{"formula": "Bi2MnO4", "sg": "P21/c", "xc": "r2SCAN", "density [g/cm³]": 7.97, "energy above competing phases [meV/atom]": 122, "cohesive energy [eV/atom]": 4.14}